First-principles data

r2SCAN+rVV10 run on non-crystalline Al2SiO5, one N2 molecule, at one cell's bottleneck, in a ring of 4 Al, 2 Si and 6 O atoms, centred 1.95 Å from the nearest atom of the undisturbed glass, closest contact N to O 2.46 Å, at the transition state (remark: a learned potential made the glass; bonds of the glass change) finished: harmonic wavenumber of the guest with the glass held still (highest mode) = 2470 cm-1, harmonic wavenumber of the guest with the glass held still (2nd highest mode) = 330 cm-1, harmonic wavenumber of the guest with the glass held still (3rd highest mode) = 260 cm-1, harmonic wavenumber of the guest with the glass held still (4th highest mode) = 250 cm-1, harmonic wavenumber of the guest with the glass held still (5th highest mode) = 200 cm-1
r2SCAN+rVV10 run on hydrogenated amorphous silicon nitride (SiN:H) with 20% H (modelled as Si44N62H26), one CH4 molecule, at one cell's lowest site, centred 2.1 Å from the nearest atom of the undisturbed glass, closest contact H to H 1.76 Å, at rest (remark: the glass is a bond-switching model) finished: harmonic wavenumber of the guest with the glass held still (highest mode) = 3220 cm-1, harmonic wavenumber of the guest with the glass held still (2nd highest mode) = 3180 cm-1, harmonic wavenumber of the guest with the glass held still (3rd highest mode) = 3140 cm-1, harmonic wavenumber of the guest with the glass held still (4th highest mode) = 3030 cm-1, harmonic wavenumber of the guest with the glass held still (5th highest mode) = 1540 cm-1, harmonic wavenumber of the guest with the glass held still (6th highest mode) = 1530 cm-1
r2SCAN+rVV10 run on organosilicate glass (SiCOH) with CH3/Si = 1/3 (Si30C10O55H30 model), one CO2 molecule, at one cell's lowest site, centred 2.47 Å from the nearest atom of the undisturbed glass, closest contact C to H 2.62 Å, at rest (remark: the glass is a bond-switching model) finished: harmonic wavenumber of the guest with the glass held still (7th highest mode) = 80 cm-1, harmonic wavenumber of the guest with the glass held still (8th highest mode) = 70 cm-1, harmonic wavenumber of the guest with the glass held still (9th highest mode) = 40 cm-1
r2SCAN+rVV10 run on low-density non-crystalline SiO2, one triplet O2 molecule, at one cell's bottleneck, centred 3.19 Å from the nearest atom of the undisturbed glass, closest contact O to O 3.19 Å, at the transition state (remark: the glass is a bond-switching model; the search can miss sites where the gas takes an electron or reacts; what the saddle joins is unconfirmed; the top is approximate, as no saddle converged) finished: harmonic wavenumber of the guest with the glass held still (highest mode) = 1640 cm-1, harmonic wavenumber of the guest with the glass held still (2nd highest mode) = 70 cm-1, harmonic wavenumber of the guest with the glass held still (3rd highest mode) = 40 cm-1, harmonic wavenumber of the guest with the glass held still (4th highest mode) = 40 cm-1
r2SCAN+rVV10 run on hydrogenated amorphous silicon carbonitride (SiCN:H) with 21% H (modelled as Si46N32C26H28), one CH4 molecule, at one cell's bottleneck, in a ring of 7 Si, 2 C and 5 N atoms, centred 0.42 Å from the nearest atom of the undisturbed glass, closest contact H to Si 1.86 Å, at the transition state (remark: the glass is a bond-switching model; bonds of the glass change; for the intact gas, which may also react with the glass) finished: harmonic wavenumber of the guest with the glass held still (highest mode) = 3420 cm-1, harmonic wavenumber of the guest with the glass held still (2nd highest mode) = 3210 cm-1, harmonic wavenumber of the guest with the glass held still (3rd highest mode) = 3140 cm-1, harmonic wavenumber of the guest with the glass held still (4th highest mode) = 3030 cm-1, harmonic wavenumber of the guest with the glass held still (5th highest mode) = 1650 cm-1, harmonic wavenumber of the guest with the glass held still (6th highest mode) = 1510 cm-1
r2SCAN+rVV10 run on organosilicate glass (SiCOH) with 25% of the bridging O atoms replaced by CH2 (Si32C16O48H32 supercell), one Ar atom, at one cell's bottleneck, centred 1.65 Å from the nearest atom of the undisturbed glass, closest contact Ar to H 2.33 Å, at the transition state (remark: the glass is a bond-switching model) finished: harmonic wavenumber of the guest with the glass held still (highest mode) = 180 cm-1, harmonic wavenumber of the guest with the glass held still (2nd highest mode) = 90 cm-1
r2SCAN+rVV10 run on organosilica glass (SiCOH) with equimolar CH3 and Si (model composition Si22C22O33H66), one CH4 molecule, at one cell's bottleneck, centred 1.88 Å from the nearest atom of the undisturbed glass, closest contact H to H 2.06 Å, at the transition state (remark: the glass is a bond-switching model; what the saddle joins is unconfirmed; the top is approximate, as no saddle converged) finished: harmonic wavenumber of the guest with the glass held still (13th highest mode) = 140 cm-1, harmonic wavenumber of the guest with the glass held still (14th highest mode) = 100 cm-1
r2SCAN+rVV10 run on non-crystalline MgSiO3, one H2 molecule, at one cell's lowest site, centred 2.36 Å from the nearest atom of the undisturbed glass, closest contact H to O 2.32 Å, at rest (remark: a learned potential made the glass) finished: harmonic wavenumber of the guest with the glass held still (highest mode) = 4290 cm-1, harmonic wavenumber of the guest with the glass held still (2nd highest mode) = 740 cm-1, harmonic wavenumber of the guest with the glass held still (3rd highest mode) = 570 cm-1, harmonic wavenumber of the guest with the glass held still (4th highest mode) = 450 cm-1, harmonic wavenumber of the guest with the glass held still (5th highest mode) = 310 cm-1, harmonic wavenumber of the guest with the glass held still (6th highest mode) = 230 cm-1
r2SCAN+rVV10 run on organosilicate glass (SiCOH) with CH3/Si = 2/3 (Si27C18O45H54 model), one H2O molecule, at one cell's bottleneck, centred 2 Å from the nearest atom of the undisturbed glass, closest contact H to H 2.08 Å, at the transition state (remark: the glass is a bond-switching model; a lower path may be missing) finished: harmonic wavenumber of the guest with the glass held still (7th highest mode) = 140 cm-1, harmonic wavenumber of the guest with the glass held still (8th highest mode) = 110 cm-1
r2SCAN+rVV10 run on non-crystalline Si2N2O, one N2 molecule, at one cell's lowest site, centred 2.48 Å from the nearest atom of the undisturbed glass, closest contact N to O 2.48 Å, at rest (remark: a learned potential made the glass; for the intact gas, which may also react with the glass) finished: harmonic wavenumber of the guest with the glass held still (highest mode) = 2490 cm-1, harmonic wavenumber of the guest with the glass held still (2nd highest mode) = 270 cm-1, harmonic wavenumber of the guest with the glass held still (3rd highest mode) = 230 cm-1, harmonic wavenumber of the guest with the glass held still (4th highest mode) = 210 cm-1, harmonic wavenumber of the guest with the glass held still (5th highest mode) = 170 cm-1, harmonic wavenumber of the guest with the glass held still (6th highest mode) = 140 cm-1
r2SCAN+rVV10 run on hydrogenated amorphous silicon carbonitride (SiCN:H) with 39% H (modelled as Si36N22C28H54), one Kr atom, at one cell's lowest site, centred 2.17 Å from the nearest atom of the undisturbed glass, closest contact Kr to H 2.80 Å, at rest (remark: the glass is a bond-switching model) finished: harmonic wavenumber of the guest with the glass held still (highest mode) = 70 cm-1, harmonic wavenumber of the guest with the glass held still (2nd highest mode) = 60 cm-1, harmonic wavenumber of the guest with the glass held still (3rd highest mode) = 50 cm-1
r2SCAN+rVV10 run on amorphous Si3N4, one Ar atom, at one cell's lowest site, centred 2.66 Å from the nearest atom of the undisturbed glass, closest contact Ar to N 2.79 Å, at rest (remark: a learned potential made the glass) finished: harmonic wavenumber of the guest with the glass held still (highest mode) = 230 cm-1, harmonic wavenumber of the guest with the glass held still (2nd highest mode) = 180 cm-1, harmonic wavenumber of the guest with the glass held still (3rd highest mode) = 160 cm-1
r2SCAN+rVV10 run on hydrogenated a-SiC containing 42 atom % H (Si40C44H60 supercell), one CO molecule, at one cell's bottleneck, centred 1.62 Å from the nearest atom of the undisturbed glass, closest contact O to H 2.02 Å, at the transition state (remark: the glass is a bond-switching model; for the intact gas, which may also react with the glass) finished: harmonic wavenumber of the guest with the glass held still (highest mode) = 2110 cm-1, harmonic wavenumber of the guest with the glass held still (2nd highest mode) = 290 cm-1, harmonic wavenumber of the guest with the glass held still (3rd highest mode) = 270 cm-1, harmonic wavenumber of the guest with the glass held still (4th highest mode) = 200 cm-1, harmonic wavenumber of the guest with the glass held still (5th highest mode) = 160 cm-1
r2SCAN+rVV10 run on non-crystalline Ga2O3, one He atom, at one cell's bottleneck, in a ring of 4 Ga and 4 O atoms, centred 1.59 Å from the nearest atom of the undisturbed glass, closest contact He to O 2.06 Å, at the transition state (remark: a learned potential made the glass) finished: harmonic wavenumber of the guest with the glass held still (highest mode) = 810 cm-1, harmonic wavenumber of the guest with the glass held still (2nd highest mode) = 410 cm-1
r2SCAN+rVV10 run on amorphous silicon oxycarbide with 9% C and no H (modelled as Si42C10O64), one H2 molecule, at one cell's bottleneck, in a ring of 9 Si and 9 O atoms, centred 2.41 Å from the nearest atom of the undisturbed glass, closest contact H to O 2.11 Å, at the transition state (remark: the glass is a bond-switching model) finished: harmonic wavenumber of the guest with the glass held still (highest mode) = 4440 cm-1, harmonic wavenumber of the guest with the glass held still (2nd highest mode) = 560 cm-1, harmonic wavenumber of the guest with the glass held still (3rd highest mode) = 330 cm-1, harmonic wavenumber of the guest with the glass held still (4th highest mode) = 220 cm-1, harmonic wavenumber of the guest with the glass held still (5th highest mode) = 180 cm-1
r2SCAN+rVV10 run on phosphosilicate glass (PSG) with P:Si = 1:8 (Si32P4O74 model), one Kr atom, at one cell's bottleneck, in a ring of 7 Si, 2 P and 9 O atoms, centred 1.93 Å from the nearest atom of the undisturbed glass, closest contact Kr to O 2.66 Å, at the transition state (remark: the glass is a bond-switching model) finished: harmonic wavenumber of the guest with the glass held still (highest mode) = 190 cm-1, harmonic wavenumber of the guest with the glass held still (2nd highest mode) = 120 cm-1
r2SCAN+rVV10 run on non-crystalline sp² BN, one H2 molecule, at one cell's lowest site, centred 2.99 Å from the nearest atom of the undisturbed glass, closest contact H to B 2.95 Å, at rest (remark: the glass is a bond-switching model; for the intact gas, which may also react with the glass) finished: harmonic wavenumber of the guest with the glass held still (highest mode) = 4310 cm-1, harmonic wavenumber of the guest with the glass held still (2nd highest mode) = 290 cm-1, harmonic wavenumber of the guest with the glass held still (3rd highest mode) = 230 cm-1, harmonic wavenumber of the guest with the glass held still (4th highest mode) = 170 cm-1
r2SCAN+rVV10 run on non-crystalline Si4O5N2, one NH3 molecule, at one cell's bottleneck, in a ring of 6 Si, 1 N and 5 O atoms, centred 1.67 Å from the nearest atom of the undisturbed glass, closest contact H to O 1.78 Å, at the transition state (remark: a learned potential made the glass) finished: harmonic wavenumber of the guest with the glass held still (highest mode) = 3600 cm-1, harmonic wavenumber of the guest with the glass held still (2nd highest mode) = 3530 cm-1, harmonic wavenumber of the guest with the glass held still (3rd highest mode) = 3440 cm-1, harmonic wavenumber of the guest with the glass held still (4th highest mode) = 1630 cm-1, harmonic wavenumber of the guest with the glass held still (5th highest mode) = 1610 cm-1, harmonic wavenumber of the guest with the glass held still (6th highest mode) = 1320 cm-1
r2SCAN+rVV10 run on non-crystalline HfSiO4, one triplet O2 molecule, at one cell's bottleneck, in a ring of 1 Hf, 5 Si and 6 O atoms, centred 1.89 Å from the nearest atom of the undisturbed glass, closest contact O to O 2.37 Å, at the transition state (remark: a learned potential made the glass; the search can miss sites where the gas takes an electron or reacts) finished: harmonic wavenumber of the guest with the glass held still (highest mode) = 1590 cm-1, harmonic wavenumber of the guest with the glass held still (2nd highest mode) = 330 cm-1, harmonic wavenumber of the guest with the glass held still (3rd highest mode) = 300 cm-1, harmonic wavenumber of the guest with the glass held still (4th highest mode) = 170 cm-1, harmonic wavenumber of the guest with the glass held still (5th highest mode) = 150 cm-1
r2SCAN+rVV10 run on amorphous SiOCN with 11 at.% H (Si40O40N18C10H14 model), one Ar atom, at one cell's lowest site, centred 2.72 Å from the nearest atom of the undisturbed glass, closest contact Ar to H 2.73 Å, at rest (remark: the glass is a bond-switching model) finished: harmonic wavenumber of the guest with the glass held still (highest mode) = 70 cm-1, harmonic wavenumber of the guest with the glass held still (2nd highest mode) = 40 cm-1
r2SCAN+rVV10 run on non-crystalline ZrO2, one Ne atom, at one cell's lowest site, centred 2.32 Å from the nearest atom of the undisturbed glass, closest contact Ne to O 2.48 Å, at rest (remark: a learned potential made the glass) finished: harmonic wavenumber of the guest with the glass held still (highest mode) = 250 cm-1, harmonic wavenumber of the guest with the glass held still (2nd highest mode) = 170 cm-1, harmonic wavenumber of the guest with the glass held still (3rd highest mode) = 110 cm-1
r2SCAN+rVV10 run on amorphous SiOₓ with x = 1.75 (modelled as Si40O70), one H2O molecule, at one cell's lowest site, centred 2.71 Å from the nearest atom of the undisturbed glass, closest contact H to O 2.06 Å, at rest (remark: the glass is a bond-switching model) finished: harmonic wavenumber of the guest with the glass held still (highest mode) = 3780 cm-1, harmonic wavenumber of the guest with the glass held still (2nd highest mode) = 3680 cm-1, harmonic wavenumber of the guest with the glass held still (3rd highest mode) = 1590 cm-1, harmonic wavenumber of the guest with the glass held still (4th highest mode) = 470 cm-1, harmonic wavenumber of the guest with the glass held still (5th highest mode) = 410 cm-1, harmonic wavenumber of the guest with the glass held still (6th highest mode) = 390 cm-1
r2SCAN+rVV10 run on amorphous Nb2O5, one H2 molecule, at one cell's lowest site, centred 2.59 Å from the nearest atom of the undisturbed glass, closest contact H to O 2.38 Å, at rest (remark: a learned potential made the glass) finished: harmonic wavenumber of the guest with the glass held still (highest mode) = 4350 cm-1, harmonic wavenumber of the guest with the glass held still (2nd highest mode) = 420 cm-1, harmonic wavenumber of the guest with the glass held still (3rd highest mode) = 340 cm-1, harmonic wavenumber of the guest with the glass held still (4th highest mode) = 280 cm-1, harmonic wavenumber of the guest with the glass held still (5th highest mode) = 230 cm-1, harmonic wavenumber of the guest with the glass held still (6th highest mode) = 210 cm-1
r2SCAN+rVV10 run on amorphous HfAl2O5, one H2O molecule, at one cell's bottleneck, centred 1.73 Å from the nearest atom of the undisturbed glass, closest contact H to O 1.30 Å, at the transition state (remark: a learned potential made the glass; for the intact gas, which may also react with the glass) finished: harmonic wavenumber of the guest with the glass held still (7th highest mode) = 630 cm-1, harmonic wavenumber of the guest with the glass held still (8th highest mode) = 390 cm-1